Relaxed structures from a DFT study of these cases:
- an O vacancy with 2 N in place of 2 O beside it near the interface of amorphous ZrO2 on amorphous Al2O3
- an O vacancy near the interface of amorphous ZrO2 on amorphous Al2O3

They can include metastable forms and reference structures, such as a clean host or a free molecule. Learned potentials proposed many of the starting structures, and made any amorphous part.

A periodic cell (Al52N2O155Zr40), relaxed in r2SCAN:
249
Lattice="11 0 0 0 11 0 0 0 23.5601" pbc="T T T"
O 0.684 4.511 0.122
Zr 10.996 6.558 0.145
Al 3.262 7.133 0.087
Zr 4.609 2.258 0.432
Zr 1.089 9.465 0.371
O 9.591 3.091 0.502
O 7.043 7.255 0.511
O 2.29 0.148 0.569
O 3.704 5.407 0.551
Zr 8.114 1.78 0.817
O 10.053 8.278 1.031
Zr 4.449 9.99 1.046
Zr 8.007 8.917 1.082
O 1.627 7.543 1.279
O 4.348 7.769 1.425
O 8.575 10.922 1.399
O 7.41 4.985 1.597
O 0.824 1.938 1.656
O 6.278 9.817 1.78
Zr 5.329 5.792 1.884
O 4.334 1.062 1.992
O 4.979 3.663 2.014
Zr 10.975 3.807 2.143
O 10.21 5.859 2.099
O 0.726 9.795 2.376
O 6.949 1.615 2.569
O 3.294 9.861 2.704
Zr 2.043 0.589 2.77
Zr 10.596 8.043 3.031
O 1.599 4.306 3.053
O 8.474 8.927 3.136
Zr 2.935 7.918 3.252
Zr 8.246 5.308 3.423
O 3.907 6.131 3.374
O 6.618 6.678 3.399
O 9.466 3.564 3.55
Zr 7.362 10.777 3.468
Zr 5.176 2.369 3.595
O 1.199 7.035 3.944
O 3.277 1.581 4.108
O 9.064 0.656 4.18
O 6.915 3.878 4.232
O 9.368 6.923 4.381
O 0.958 0.709 4.473
O 6.047 9.509 4.481
Zr 2.65 4.952 4.591
O 4.385 3.883 4.718
Zr 7.451 7.922 4.906
O 10.873 8.943 4.933
Zr 8.346 2.437 4.991
O 6.518 1.337 5.075
O 3.401 8.403 5.133
O 1.793 3.363 5.63
Zr 10.377 10.787 5.558
O 7.526 5.918 5.702
O 8.442 9.63 5.739
Zr 2.337 1.385 5.973
Zr 5.779 4.753 6.02
Zr 10.977 7.097 5.962
O 1.651 5.891 6.167
Zr 4.754 9.43 6.165
O 4.16 0.398 6.272
O 9.988 1.858 6.273
O 10.224 5.14 6.252
O 4.186 5.937 6.481
O 7.731 3.355 6.718
O 6.491 8.26 6.699
O 1.27 10.845 6.767
O 4.885 3.22 7.211
Zr 0.759 4.107 7.228
O 1.05 8.058 7.437
Zr 5.75 1.376 7.527
Zr 8.502 5.132 7.489
O 9.406 7.282 7.587
Zr 2.854 6.907 7.736
Zr 7.795 9.611 7.666
O 9.916 10.367 7.657
O 7.779 0.718 7.784
O 1.571 2.299 7.91
O 3.666 8.78 7.946
O 5.807 10.317 7.935
O 6.448 5.229 7.986
Zr 9.565 1.581 8.274
O 10.028 3.707 8.384
Zr 0.798 9.871 8.461
O 1.497 5.453 8.55
O 3.954 0.976 8.842
Zr 5.122 4.166 9.078
O 6.153 2.349 9.303
O 4.117 6.032 9.436
O 0.005 0.734 9.536
O 8.629 5.568 9.502
Zr 9.628 7.391 9.619
Zr 4.277 10.029 9.578
O 8.342 8.958 9.678
Zr 2.287 1.781 9.79
O 3.213 3.649 9.75
O 2.186 10.434 9.886
O 5.73 8.598 10.024
O 0.037 8.762 10.035
O 8.967 2.217 10.115
O 2.201 7.418 10.15
Zr 2.202 5.393 10.492
Zr 9.634 4.081 10.623
O 0.811 3.844 10.662
O 5.707 10.962 10.811
O 5.627 4.028 11.114
O 10.505 6.203 11.124
Zr 4.671 7.252 11.085
Zr 5.707 1.908 11.305
Zr 7.173 9.681 11.271
Zr 10.157 0.894 11.493
O 3.748 1.664 11.473
O 3.678 9.059 11.488
Zr 1.58 8.951 11.558
O 1.312 1.509 11.733
O 8.111 0.526 11.879
N 6.385 6.709 11.994
O 8.304 4.417 12.141
Al 6.616 4.937 12.2
O 3.251 6.009 12.195
O 10.209 2.761 12.28
O 10.927 10.127 12.271
Al 0.899 3.239 12.359
Al 2.751 1.289 12.919
Al 10.763 6.34 12.879
O 1.131 7.497 13.021
N 7.343 9.11 13.14
O 6.395 2.119 13.159
O 0.656 4.843 13.213
O 2.094 10.513 13.344
Al 7.43 7.305 13.359
O 2.222 2.969 13.538
Al 8.052 1.374 13.568
O 9.085 6.392 13.653
O 9.794 0.769 13.829
Al 2.759 6.648 13.814
O 4.192 0.706 13.918
O 6.682 4.804 13.991
Al 0.303 10.695 14.032
Al 8.441 4.584 14.114
O 3.48 8.249 14.213
Al 3.522 10.051 14.399
O 8.65 2.864 14.47
Al 5.57 1.465 14.727
O 4.391 5.99 14.678
O 7.096 0.478 14.821
Al 1.528 4.108 14.843
Al 6.943 9.713 14.821
O 0.85 1.221 15.044
Al 10.223 2.149 15.068
O 6.729 7.335 15.06
Al 4.865 7.649 15.246
Al 5.473 4.775 15.264
O 1.96 5.844 15.253
O 5.208 9.539 15.381
O 10.794 9.676 15.387
O 5.226 3.042 15.512
O 10.828 3.862 15.484
O 8.219 9.192 15.946
O 2.937 10.697 15.949
O 8.435 5.249 15.975
Al 2.177 1.31 16.211
O 2.363 3.177 16.169
Al 8.208 7.364 16.179
O 9.989 7.108 16.402
O 9.647 1.261 16.5
Al 9.32 10.464 16.548
Al 10.234 5.206 16.606
Al 0.058 8.497 16.675
O 5.192 0.903 16.777
O 4.33 7.498 16.926
Al 2.226 6.259 16.996
O 5.873 4.968 17.073
Al 4.367 10.338 17.051
Al 5.475 2.552 17.23
O 1.622 7.941 17.332
O 7.227 2.878 17.533
Al 7.647 4.686 17.512
O 0.701 5.512 17.546
Al 8.518 1.713 17.745
O 7.367 7.206 17.75
O 8.027 0.04 17.843
O 10.353 9.736 17.815
O 2.493 1.528 17.925
Al 2.527 3.378 17.948
O 9.562 4.378 18.106
O 3.19 5.194 18.057
Al 5.638 7.745 18.053
O 5.617 9.515 18.153
O 3.067 10.093 18.391
O 4.407 3.169 18.559
Al 4.9 5.043 18.623
Al 2.179 8.686 18.846
Al 7.002 10.225 18.962
O 1.153 3.547 19.125
Al 0.14 5.055 19.221
O 9.116 2.087 19.334
O 7.604 5.125 19.265
Al 2.672 0.507 19.446
O 5.313 6.649 19.381
Al 10.693 10.389 19.424
Al 8.008 6.941 19.497
O 0.849 0.644 19.741
O 9.741 6.856 19.673
Al 8.799 3.857 19.785
O 7.668 8.822 19.762
O 0.708 9.003 19.817
O 1.129 6.244 20.158
O 3.046 7.932 20.162
O 6.676 0.448 20.268
Al 0.982 2.318 20.386
O 5.314 4.462 20.426
O 2.738 2.014 20.455
Al 3.96 3.233 20.567
Al 0.027 7.571 20.583
O 9.429 10.791 20.565
Al 8.245 1.303 20.72
O 10.246 4.256 20.737
O 3.716 10.646 20.781
Al 2.683 6.32 21.007
O 7.824 3.066 21.076
Al 5.683 6.089 21.189
O 7.255 6.929 21.219
O 2.962 4.533 21.345
Al 5.25 0.296 21.45
Al 3.933 8.888 21.396
Al 7.215 8.662 21.462
O 5.046 2.238 21.584
O 5.637 9.367 21.701
Al 6.354 3.465 21.858
O 4.294 6.961 21.951
O 0.413 2.408 22.086
O 0.049 8.085 22.291
Al 9.486 10.622 22.323
O 8.421 1.006 22.482
Al 10.305 3.852 22.542
O 6.314 5.067 22.613
O 8.371 9.288 22.615
O 1.92 6.358 22.655
O 9.362 5.501 22.942
O 3.078 8.925 23.049
Al 2.454 4.547 23.11
O 0.023 10.961 23.07
O 5.076 0.359 23.227
O 2.725 2.774 23.434
Al 1.234 1.53 23.485
O 6.555 2.701 23.51
Al 7.695 5.711 23.521

A periodic cell (Al52N2O155Zr40), relaxed in r2SCAN:
249
Lattice="11 0 0 0 11 0 0 0 23.5601" pbc="T T T"
O 0.686 4.508 0.117
Zr 10.997 6.552 0.128
Al 3.259 7.131 0.068
Zr 4.603 2.27 0.437
Zr 1.086 9.456 0.377
O 9.592 3.086 0.504
O 3.696 5.401 0.536
O 7.063 7.257 0.523
O 2.282 0.142 0.586
Zr 8.11 1.781 0.842
O 10.069 8.278 1.031
Zr 4.45 9.995 1.041
Zr 8.019 8.922 1.083
O 1.644 7.522 1.249
O 4.343 7.769 1.41
O 8.581 10.925 1.416
O 7.392 4.971 1.608
O 0.824 1.937 1.667
O 6.281 9.82 1.77
Zr 5.293 5.797 1.893
O 4.329 1.076 1.998
O 4.963 3.67 2.024
Zr 10.963 3.812 2.148
O 10.227 5.865 2.084
O 0.765 9.726 2.409
O 6.94 1.602 2.603
O 3.316 9.872 2.704
Zr 2.041 0.584 2.783
Zr 10.572 7.983 3.036
O 1.567 4.289 3.098
O 8.464 8.896 3.138
Zr 2.881 7.927 3.209
Zr 8.182 5.256 3.449
O 3.854 6.138 3.361
O 6.573 6.653 3.406
O 9.438 3.543 3.547
Zr 7.337 10.748 3.484
Zr 5.153 2.389 3.607
O 1.175 6.975 3.93
O 3.243 1.616 4.108
O 9.045 0.618 4.199
O 6.873 3.827 4.251
O 9.33 6.864 4.377
O 0.951 0.67 4.492
O 6.012 9.472 4.466
Zr 2.593 5.007 4.621
O 4.344 3.925 4.719
Zr 7.418 7.881 4.91
Zr 8.331 2.4 5.005
O 10.85 8.883 4.965
O 6.492 1.307 5.111
O 3.321 8.397 5.092
Zr 10.354 10.743 5.578
O 1.791 3.383 5.668
O 7.464 5.848 5.692
O 8.392 9.601 5.731
Zr 2.317 1.368 5.979
Zr 10.87 7.062 5.987
Zr 5.704 4.742 6.068
Zr 4.693 9.382 6.126
O 4.127 0.356 6.202
O 9.98 1.796 6.289
O 10.206 5.084 6.253
O 1.61 5.951 6.25
O 4.146 5.953 6.539
O 7.728 3.286 6.74
O 6.422 8.192 6.667
O 1.27 10.791 6.782
O 4.857 3.184 7.222
Zr 0.741 4.072 7.265
Zr 5.747 1.318 7.444
O 9.216 7.262 7.376
Zr 8.464 5.115 7.481
Zr 7.767 9.502 7.657
O 9.898 10.302 7.655
O 7.75 0.622 7.779
Zr 2.818 6.875 7.849
O 0.683 7.923 7.781
O 1.591 2.266 7.931
O 3.48 8.808 7.909
O 5.761 10.254 7.864
O 6.441 5.16 8.054
Zr 9.493 1.531 8.28
O 10.009 3.642 8.361
Zr 0.798 9.939 8.524
O 1.428 5.421 8.627
O 3.963 0.935 8.743
Zr 5.127 4.056 9.143
O 6.154 2.239 9.26
O 8.842 5.647 9.439
O 4.039 5.931 9.407
Zr 10.016 7.379 9.35
Zr 4.305 10.037 9.547
O 10.911 0.674 9.564
O 8.436 8.731 9.597
Zr 2.38 1.774 9.8
O 5.586 8.377 9.762
O 3.226 3.624 9.92
O 2.226 10.456 9.928
O 8.915 2.247 10.106
O 2.292 7.421 10.183
O 0.082 8.856 10.19
O 0.801 3.733 10.601
Zr 9.697 4.065 10.567
Zr 2.087 5.369 10.578
O 5.984 10.716 10.659
O 10.777 6.17 11.007
Zr 4.525 7.202 11.012
O 5.831 3.953 11.073
Zr 7.065 9.062 11.14
Zr 6.061 1.692 11.271
O 4.01 1.437 11.399
Zr 10.055 0.876 11.543
O 3.772 9.055 11.481
Zr 1.614 9.051 11.63
O 1.462 1.499 11.689
O 8.052 0.757 11.933
N 6.455 6.862 11.887
O 8.406 4.496 12.096
Al 6.712 5.028 12.096
O 3.298 5.963 12.214
O 10.268 2.733 12.279
Al 0.968 3.163 12.321
O 10.968 10.197 12.342
Al 2.917 1.285 12.834
Al 10.853 6.338 12.797
O 1.196 7.509 13.006
O 0.778 4.834 13.096
N 7.487 9.105 13.093
O 6.375 2.188 13.198
O 2.163 10.517 13.328
Al 7.501 7.298 13.389
O 2.318 2.951 13.494
Al 8.047 1.452 13.619
O 9.191 6.402 13.601
Al 2.82 6.66 13.819
O 9.789 0.798 13.871
O 6.758 4.945 13.907
O 4.235 0.717 13.951
Al 8.511 4.638 14.073
Al 0.343 10.758 14.062
O 3.518 8.267 14.21
Al 3.576 10.065 14.405
O 8.678 2.93 14.476
Al 5.595 1.51 14.73
O 4.455 6.03 14.668
O 7.119 0.513 14.838
Al 1.607 4.103 14.792
Al 7.015 9.746 14.752
O 0.881 1.265 15.039
Al 10.252 2.193 15.064
O 6.786 7.358 15.066
Al 5.566 4.83 15.226
O 2.007 5.844 15.228
Al 4.916 7.69 15.244
O 5.269 9.562 15.342
O 10.882 3.915 15.414
O 10.843 9.725 15.405
O 5.299 3.105 15.504
O 8.257 9.241 15.934
O 2.966 10.699 15.947
O 8.474 5.281 15.953
O 2.414 3.192 16.145
Al 2.228 1.328 16.19
Al 8.245 7.429 16.202
O 10.02 7.146 16.4
O 9.685 1.315 16.51
Al 9.355 10.511 16.544
Al 10.268 5.235 16.574
Al 0.088 8.534 16.68
O 5.198 0.952 16.758
O 4.373 7.549 16.919
Al 2.247 6.274 16.975
Al 4.402 10.37 17.048
O 5.925 5.018 17.059
Al 5.511 2.595 17.217
O 1.652 7.957 17.323
O 7.259 2.912 17.534
Al 7.693 4.715 17.501
O 0.729 5.524 17.521
O 8.062 0.079 17.847
Al 8.551 1.752 17.754
O 7.4 7.255 17.759
O 10.371 9.764 17.821
O 2.52 1.549 17.909
Al 2.561 3.398 17.929
O 3.222 5.222 18.034
O 9.593 4.4 18.084
Al 5.67 7.787 18.056
O 5.652 9.56 18.147
O 3.097 10.114 18.387
O 4.436 3.202 18.542
Al 4.934 5.078 18.603
Al 2.208 8.706 18.837
Al 7.037 10.261 18.965
O 1.183 3.565 19.107
Al 0.169 5.069 19.199
O 9.134 2.121 19.348
O 7.639 5.153 19.257
Al 2.694 0.529 19.434
O 5.34 6.679 19.374
Al 10.716 10.412 19.429
Al 8.029 6.969 19.502
O 0.873 0.669 19.733
O 9.761 6.887 19.671
Al 8.823 3.888 19.791
O 7.686 8.853 19.77
O 0.737 9.027 19.812
O 1.155 6.267 20.126
O 3.07 7.949 20.154
O 6.699 0.476 20.275
O 2.766 2.037 20.438
Al 1.008 2.342 20.379
O 5.341 4.486 20.412
Al 3.992 3.254 20.548
Al 0.055 7.59 20.573
O 9.453 10.822 20.573
Al 8.266 1.331 20.733
O 10.281 4.279 20.73
O 3.732 10.665 20.778
Al 2.702 6.33 20.989
O 7.861 3.101 21.103
Al 5.699 6.106 21.186
O 7.267 6.95 21.217
O 2.98 4.541 21.328
Al 3.942 8.909 21.394
Al 5.263 0.317 21.451
Al 7.224 8.681 21.465
O 5.068 2.259 21.577
O 5.647 9.386 21.71
Al 6.374 3.478 21.872
O 4.303 6.97 21.947
O 0.417 2.408 22.079
O 0.06 8.094 22.285
Al 9.492 10.639 22.33
O 8.42 1.016 22.497
Al 10.304 3.848 22.538
O 6.32 5.081 22.615
O 1.92 6.353 22.628
O 8.384 9.3 22.618
O 9.357 5.492 22.943
O 3.074 8.932 23.04
Al 2.451 4.545 23.088
O 0.024 10.966 23.09
O 5.066 0.377 23.227
O 2.721 2.771 23.424
Al 1.229 1.529 23.492
O 6.556 2.709 23.525
Al 7.696 5.707 23.541

A periodic cell (Al52N2O155Zr40), relaxed in r2SCAN:
249
Lattice="11 0 0 0 11 0 0 0 23.5601" pbc="T T T"
O 0.681 4.501 0.117
Zr 0.001 6.542 0.14
Al 3.27 7.122 0.055
Zr 4.601 2.262 0.424
Zr 1.085 9.45 0.364
O 9.583 3.088 0.501
O 3.703 5.396 0.539
O 2.28 0.141 0.575
O 7.044 7.225 0.552
Zr 8.105 1.781 0.821
O 10.057 8.27 1.038
Zr 4.449 9.99 1.026
Zr 8.009 8.894 1.069
O 1.631 7.523 1.264
O 4.34 7.766 1.405
O 8.556 10.92 1.433
O 7.401 4.957 1.617
O 0.814 1.927 1.661
O 6.278 9.798 1.758
Zr 5.313 5.8 1.882
O 4.346 1.073 1.992
O 4.971 3.672 2.019
Zr 10.962 3.801 2.141
O 10.219 5.853 2.095
O 0.76 9.738 2.398
O 6.954 1.62 2.613
O 3.316 9.872 2.694
Zr 2.036 0.579 2.769
Zr 10.592 7.998 3.033
O 1.584 4.293 3.059
O 8.475 8.901 3.137
Zr 2.899 7.927 3.203
Zr 8.211 5.268 3.446
O 3.876 6.146 3.363
O 6.591 6.661 3.411
Zr 7.365 10.761 3.431
Zr 5.157 2.405 3.599
O 9.452 3.544 3.56
O 1.198 6.969 3.933
O 3.247 1.621 4.09
O 9.039 0.618 4.233
O 6.887 3.846 4.253
O 9.361 6.883 4.379
O 0.942 0.683 4.475
O 6.051 9.52 4.464
Zr 2.587 5.01 4.591
O 4.347 3.937 4.718
Zr 7.447 7.896 4.904
Zr 8.342 2.413 5.017
O 10.89 8.898 4.961
O 3.352 8.427 5.084
O 6.483 1.36 5.156
O 1.761 3.402 5.633
Zr 10.371 10.749 5.599
O 7.512 5.865 5.678
O 8.453 9.571 5.769
Zr 2.315 1.4 5.949
Zr 5.733 4.788 6.032
Zr 10.904 7.069 5.978
Zr 4.722 9.433 6.098
O 4.122 0.413 6.244
O 9.992 1.798 6.319
O 10.243 5.075 6.256
O 1.642 5.954 6.251
O 4.181 5.986 6.548
O 6.431 8.217 6.653
O 7.749 3.302 6.753
O 1.288 10.816 6.768
O 4.891 3.256 7.218
Zr 0.78 4.09 7.278
Zr 5.796 1.387 7.41
O 9.28 7.236 7.377
Zr 8.511 5.126 7.486
Zr 7.781 9.511 7.662
O 9.93 10.34 7.703
O 7.77 0.636 7.796
Zr 2.846 6.908 7.835
O 0.737 7.952 7.759
O 5.782 10.306 7.825
O 1.708 2.314 7.905
O 3.524 8.84 7.902
O 6.488 5.246 8.019
Zr 9.506 1.544 8.31
O 10.054 3.627 8.392
Zr 0.854 9.963 8.519
O 1.468 5.455 8.639
O 4.089 1.032 8.853
Zr 5.161 4.179 9.093
O 6.274 2.39 9.197
Zr 10.075 7.384 9.346
O 8.899 5.635 9.449
O 4.113 6.033 9.407
O 0.074 0.786 9.511
O 8.467 8.681 9.543
Zr 4.355 10.069 9.493
Zr 2.391 1.834 9.809
O 5.723 8.487 9.783
O 3.272 3.699 9.884
O 2.295 10.503 9.906
O 8.987 2.228 10.21
O 2.311 7.464 10.179
O 0.117 8.903 10.174
O 0.857 3.74 10.632
Zr 9.737 4.073 10.621
Zr 2.133 5.42 10.596
O 5.981 10.837 10.644
O 10.822 6.198 11.019
Zr 4.64 7.282 11.018
Zr 5.888 1.817 11.11
O 5.847 4.065 11.086
Zr 7.213 9.268 11.1
O 3.841 9.103 11.444
Zr 10.271 0.891 11.495
O 3.954 1.619 11.453
O 8.489 10.935 11.484
Zr 1.698 9.05 11.62
O 1.488 1.51 11.722
N 6.561 6.992 11.929
O 8.464 4.58 12.125
Al 6.777 5.14 12.098
O 3.382 6.031 12.187
O 0.127 10.19 12.35
O 10.326 2.735 12.382
Al 1.014 3.195 12.368
Al 10.875 6.377 12.812
Al 2.947 1.299 12.915
O 6.834 1.62 12.858
O 1.246 7.529 13.002
O 0.852 4.889 13.086
N 7.474 9.336 13.224
Al 8.041 0.205 13.282
Al 7.595 7.483 13.388
O 2.272 10.563 13.377
O 2.359 2.971 13.539
O 9.201 6.526 13.607
O 9.717 0.66 13.778
Al 2.831 6.66 13.802
O 4.424 0.716 13.891
O 6.711 4.873 13.88
Al 8.476 4.616 14.098
Al 0.39 10.736 14.075
O 3.577 8.266 14.187
Al 5.927 1.505 14.425
Al 3.672 10.105 14.453
O 8.593 3.009 14.645
O 4.465 5.952 14.662
Al 1.601 4.134 14.827
O 7.148 0.328 14.93
O 0.814 1.286 14.977
Al 10.082 2.174 14.952
O 6.771 7.487 15.034
Al 6.911 9.565 15.023
Al 5.538 4.692 15.204
O 2.03 5.875 15.239
Al 4.87 7.605 15.272
O 5.431 2.899 15.436
O 10.884 3.941 15.386
O 10.873 9.688 15.391
O 5.181 9.513 15.528
O 3.035 10.848 15.942
O 8.43 5.383 15.966
O 8.301 9.147 16.04
Al 2.135 1.378 16.189
O 2.424 3.214 16.156
Al 8.274 7.327 16.236
O 10.058 7.117 16.426
O 9.684 1.263 16.469
Al 10.296 5.221 16.569
Al 9.356 10.482 16.578
Al 0.104 8.514 16.683
O 4.298 7.374 16.927
O 5.879 4.906 17.022
Al 2.307 6.283 16.998
Al 5.545 2.502 17.25
Al 4.353 10.387 17.165
O 1.654 7.946 17.345
O 5.281 0.834 17.352
Al 7.679 4.691 17.486
O 0.762 5.504 17.523
O 7.28 2.897 17.554
Al 8.563 1.722 17.723
O 7.333 7.181 17.748
O 10.418 9.759 17.821
O 8.076 0.043 17.862
O 2.417 1.562 17.914
Al 2.533 3.402 17.953
O 9.589 4.4 18.065
O 3.201 5.192 18.091
Al 5.599 7.687 18.064
O 5.562 9.424 18.21
O 2.997 10.104 18.386
O 4.416 3.182 18.551
Al 4.92 5 18.606
Al 2.152 8.689 18.872
Al 6.943 10.261 18.915
O 1.155 3.561 19.133
Al 0.156 5.065 19.192
O 7.622 5.126 19.246
O 9.145 2.091 19.33
Al 2.664 0.533 19.428
O 5.299 6.596 19.386
Al 10.7 10.399 19.44
Al 8 6.956 19.491
O 9.732 6.878 19.666
O 7.661 8.854 19.73
O 0.853 0.649 19.771
Al 8.809 3.856 19.769
O 0.7 9.008 19.854
O 1.127 6.257 20.146
O 3.059 7.933 20.155
O 6.689 0.441 20.286
O 2.744 2.025 20.448
Al 0.984 2.328 20.385
O 5.355 4.434 20.44
Al 3.982 3.227 20.547
Al 0.015 7.568 20.591
O 9.439 10.798 20.582
Al 8.257 1.298 20.711
O 10.248 4.273 20.728
O 3.723 10.651 20.762
Al 2.691 6.314 20.983
O 7.847 3.064 21.081
Al 5.69 6.079 21.188
O 7.242 6.955 21.202
O 2.981 4.531 21.33
Al 5.251 0.305 21.44
Al 7.211 8.694 21.422
Al 3.934 8.901 21.384
O 5.048 2.233 21.59
O 5.631 9.373 21.721
Al 6.363 3.465 21.846
O 4.298 6.956 21.948
O 0.403 2.405 22.086
O 0.045 8.078 22.303
Al 9.481 10.622 22.329
O 8.414 1.002 22.496
Al 10.294 3.848 22.528
O 6.332 5.066 22.616
O 1.92 6.345 22.636
O 8.364 9.283 22.614
O 9.357 5.494 22.948
O 3.065 8.923 23.036
Al 2.451 4.54 23.09
O 0.009 10.955 23.096
O 5.063 0.368 23.222
O 2.714 2.767 23.43
Al 1.224 1.526 23.486
O 6.553 2.704 23.517
Al 7.698 5.687 23.547
